Computed values

Pd3 Pt3 Si1 Y2 (P1) was studied in AM05 (remark: doubtful: it includes the strain energy of another functional's geometry), where its E_form equals -0.99 eV per atom.
A tellurium dopant on an indium site in As1 In1 (sublattice concentration 1/16) was studied in HSE06 (remark: doubtful), where its substitution energy equals 3.46 eV.
A neutral calcium vacancy in As1 Ca1 F1 Rh1 (P4/nmm) (32-atom host supercell, chemical potentials taken from the elemental phases) was studied in SG4 (remark: doubtful: it includes the strain energy of another functional's geometry), where its formation energy equals 2.76 eV.
Within PBEsol, CdIn2Sn6 (Immm) is found to have an average distance between Sn and its 12 nearest neighbours of 3.311 angstrom.
The (0001) facet of Br2 Sn1 (P6_3/m) (8.8 Å slab) was studied in LDA (remark: doubtful: it includes the strain energy of another functional's geometry), where its surface energy equals 0.24 J m-2.
Within SevenNet-l3i5 (machine-learned potential), Sc13Ag13S2O24 (P-1) (far pair) is found to have a defect pairing energy (negative when pairing is favourable) of -0.375 eV.
An antimony dopant on an iridium site in Ca1 Ir1 O3 (P6_322) (sublattice concentration 1/6) was studied in r²SCAN, where its density of states within about 0.4 eV of the Fermi energy equals 0.385 states/eV per atom.
A neutral interstitial carbon atom in Ba1 In3 Mg1 (I4mm) (25-atom host supercell, chemical potentials taken from the elemental phases) was studied in PBEsol, where its formation energy equals 2.91 eV.
The (110) facet of Al2 N1 P1 (Pmc2_1) (9.0 Å slab) was studied in r2SCAN+D3(BJ)-ATM, where its electron affinity equals 3.26 eV.
A neutral oxygen vacancy (site 2 of 3) in Ba3 Co1 Mn2 O9 (R3m) (30-atom host supercell, chemical potentials taken from the elemental phases) was studied in r²SCAN, where its formation energy equals 2.19 eV.
Fe1 O4 Se1 (Pmn2_1) was studied in HSE12 (remark: not the ground state), where its maximum local spin moment equals 3.630 μ_B.
Within PBEsol, a neutral Zn vacancy in Ca2Pt3Zn (R-3m) (24-atom cell, from the pure elements) is found to have a formation energy of 1.92 eV.
Within LDA, a neutral S vacancy in Zn3STe2 (P63mc) (36-atom cell) is found to have a calculated widest DOS gap near the Fermi level EF of 0.695 eV and a calculated HOMO-LUMO gap of 0.695 eV.
ilmenite-type ZnTiO3 was studied in HSE06, where its calculated widest DOS gap near the Fermi level EF equals 4.755 eV and its calculated HOMO-LUMO gap equals 4.755 eV. In the lab, it shows a band gap of 3.1 eV.
Co4 V1 Zr1 (F-43m) was studied in MGGAC, where its density of states within about 0.4 eV of the Fermi energy equals 0.878 states/eV per atom, its degree of spin polarisation around EF equals -25.98 % and its maximum local spin moment equals 1.772 μ_B.
The (110) facet of Ag1 Au1 Mg1 Ti1 (F-43m) (4.6 Å slab) was studied in HSE06, where its calculated band gap equals 0.00 eV.
Within r²SCAN, the (100) facet of Cl1 I1 Rb1 (P-1) (18.3 Å slab) is found to have a mean nearest-neighbour distance of 3.027 angstrom, a vertical distance between the film's topmost and bottommost nuclei of 16.17 angstrom and a shortest interatomic contact of 2.764 angstrom.
Au3 Mg2 Pd1 Zn10 (Cm) was studied in HSE06, where its average volume per atom equals 16.4 Å3/atom.
A vanadium dopant on a titanium site in Ge4 Mo1 Ti1 (C2/m) (sublattice concentration 1/6) was studied in r2SCAN+D3(BJ), where its density of states within about 0.4 eV of the Fermi energy equals 0.350 states/eV per atom.
Within OFR2, Ca2Ni3P4 (P-4m2) is found to have a density of states within about 0.4 eV of the Fermi energy of 0.505 states/eV per atom.
Ge2 Ni3 Pd3 Si1 (P-62m) was studied in PBEsol, where its density of states within about 0.2 eV of the Fermi energy equals 0.277 states/eV per atom, its Voigt–Reuss–Hill shear modulus equals 61.71 GPa, its aggregate Young's modulus Y (VRH) equals 167.5 GPa, its c11 equals 267.8 GPa, its c12 equals 143.3 GPa and its c13 equals 178.2 GPa.
Within HSE06, In1 Ru4 Sc3 (C2/m) is found to have a calculated band gap of 0.00 eV.
Within LDA, In2Sb2S3Te3 (R3m) is found to have an E_form of -0.35 eV per atom.
O substituting for N (next to 3 Ca and 3 Nb) in Ca4HfNb3N8 (R-3m) (12.5% O) was studied in PBEsol, where its density of states within about 0.4 eV of the Fermi energy equals 0.321 states/eV per atom.
Cobalt at a substitutional site in body-centered cubic Au (doped with 6.25% cobalt) was studied in PBEsol+DMFT, where its maximum dynamically screened moment of a d shell in the paramagnetic state equals 1.921 μ_B and its max. instantaneous d moment equals 1.995 μ_B.
As1 Bi6 Ga6 In2 P1 (Imm2) was studied in PET-OMat-S (machine-learned potential), where its transverse sound velocity vt of the polycrystalline aggregate equals 1.727 km/s and its Debye characteristic temperature from elastic data equals 180.2 K.
Within SevenNet-0 (machine-learned potential), Mg1 Ni2 Zr1 (Amm2) is found to have a compression modulus of 117 GPa.
Within MS-B86bl, the (11-20) facet of Al1 In3 Sb4 (P3m1) (6.8 Å slab) is found to have an E_vac − E_VBM of 4.93 eV.
Within r²SCAN, Ca2 La1 Mg9 (C2/m) is found to have a lattice parameter a of 10.66 angstrom, a b-axis length of 6.157 angstrom and a unit cell dimension c of 10.58 angstrom.
MoVC2 (P-3m1) was studied in PET-OMat-S (machine-learned potential), where its compression modulus equals 304 GPa.
Within r²SCAN, a neutral iron vacancy in Co1 Fe2 (I4/mmm) (simulation box of 27 atoms) is found to have an average outward breathing displacement of the defect's nearest neighbours of -0.031 angstrom and a maximum change in position of a host atom of 0.060 angstrom.
Within HISS, the (11-20) surface of HfTiPd4Al2 (P-6m2) (8.4 Å film) (remark: doubtful: it includes the strain energy of another functional's geometry) is found to have a surface energy of 1.93 J m-2.